DFT (PBEsol) predicts that In2S2Te (Immm) has a near-Fermi-level density of states (DOS, window half-width ≈ 0.2 eV) of 0.258 states/eV per atom, a polycrystalline shear modulus in the Voigt-Reuss-Hill approximation of 19.07 GPa, a VRH Young's modulus of 49.48 GPa, a Poisson's ratio (Hill) of 0.297, a longitudinal sound velocity v_l (polycrystalline) of 3.559 km/s and a polycrystalline transverse sound velocity of 1.911 km/s.
DFT (r2SCAN) gives NiAl2 (P-62m) a basal-plane resistivity due to electron-phonon scattering at 300 K of 16.79 micro-ohm cm, a ρ_c (phonon-limited, 300 K) of 18.82 micro-ohm cm, an e-ph coupling constant of 0.362 and an electron mean free path λ (300 K) of 10.31 nm.
WC predicts that Ru5Ni (P-6m2) (under an applied pressure of 20 GPa) has a near-Fermi-level density of states (DOS, window half-width ≈ 0.2 eV) of 0.896 states/eV per atom.
DFT (r2SCAN) predicts that GeSc2Te4 (R3m) has a near-Fermi-level density of states (DOS, window half-width ≈ 0.2 eV) of 0.193 states/eV per atom.
BLYP predicts that LaScGa2 (Cmmm) has a near-Fermi-level density of states (DOS, window half-width ≈ 0.4 eV) of 0.684 states/eV per atom.
DFT (PBEsol) predicts that BaCaAg2Te2F2 (P4mm) has a low-frequency dielectric constant of 16.8.
PBEsol+DMFT gives Na2Rh (Fm-3m) (under an applied pressure of 2 GPa) a largest screened d-shell local moment in the paramagnetic phase of 0.719 Bohr magnetons, a maximum short-time (τ = 0) d-shell moment of 1.001 Bohr magnetons and a quasiparticle mass enhancement of 3.655.
DFT (r2SCAN) gives Ta2CuAs4 (P-4m2) a calculated density of 9.890 g cm⁻³, a mean nearest-neighbor separation of 2.535 Å, an a-axis lattice constant of 3.671 Å, a unit-cell edge length c of 9.034 Å and a ⟨d⟩ from the Ta site to its 10 NNs of 2.818 Å.
DFT (PBEsol) predicts that Zr2TiNi (P4mm) has a minimum optical phonon frequency ω_min at the Γ point (imaginary modes negative) of 108.6 cm^-1, a basal-plane resistivity due to electron-phonon scattering at 300 K of 62.45 micro-ohm cm, a ρ_c (phonon-limited, 300 K) of 93.49 micro-ohm cm, an e-ph coupling constant of 0.882 and an electron mean free path λ (300 K) of 1.997 nm.
r2SCAN+rVV10 predicts that ZrAuCu4 (F-43m) has an atomic volume of 13.6 A^3/atom.
TASK predicts that YScIn2N4 (P4mm) (uniaxial strain ε = -1% along [001]) has a calculated direct band gap of 1.560 eV.
DFT-LDA gives Ta3Ti2CN4 (P-6m2) (at the lattice parameters of Ta3V2CN4) a near-Fermi-level density of states (DOS, window half-width ≈ 0.2 eV) of 0.534 states/eV per atom and a highest spin moment of any atom of 0.000 Bohr magnetons.